At the MACE-MPA-0 (machine-learned potential) level, PtCuW2 in Pmmm shows a min. optical phonon freq. at Γ (imag. as negative) of 56.54 1/cm.

According to PBEsol, Cd2SeTe in P3m1 has a min. optical phonon freq. at Γ (imag. as negative) of 28.76 1/cm.

At the MACE-MPA-0 (machine-learned potential) level, GeSi10C in P3m1 (-1% biaxial strain in the (0001) plane) shows a min. optical phonon freq. at Γ (imag. as negative) of 58.34 1/cm.

At the r2SCAN+D3(BJ) level, AlSCl in C2/m shows a min. optical phonon freq. at Γ (imag. as negative) of 75.91 1/cm, an orientation-averaged phonon thermal conductivity at 300 K of 3.427 W/(m K) and a κ_l,avg (300 K, no isotope scattering) of 3.490 W/(m K).

At the PBEsol level, PdPt3 in Pm-3m shows a min. optical phonon freq. at Γ (imag. as negative) of 127.3 1/cm, a dimensionless electron–phonon coupling λ_el-ph of 0.431 and an electronic mean free path ℓ at 300 K of 6.325 nm.

At the HSE06 level, ZnHg2Cd2S5 in I-4m2 ((001) plane strained biaxially by -0.5%) shows a min. optical phonon freq. at Γ (imag. as negative) of 29.04 1/cm.

According to r2SCAN+D4, CdZn3S4 in P-4m2 has a min. optical phonon freq. at Γ (imag. as negative) of 54.79 1/cm, an average high-frequency dielectric constant of 5.480, a zero-frequency electronic refractive index (directional average) of 2.341 and a double refraction (n_e − n_o) of 0.015.

According to PBEsol, Tl2CaCl4 in C2/m has a min. optical phonon freq. at Γ (imag. as negative) of 25.68 1/cm, an average high-frequency dielectric constant of 3.760 and a zero-frequency electronic refractive index (directional average) of 1.939.